DFT results

Q: What does r²SCAN, from the Fermi surface give for hexagonal HgZn₃ intermetallic in P6₃/mmc?
A: The ⟨ħω_p⟩ is 8.26 eV.

Task: estimate the r²SCAN, from the Fermi surface result for Zr5Si3 in I4/mcm.
Answer: ⟨ħω_p⟩ 2.60 eV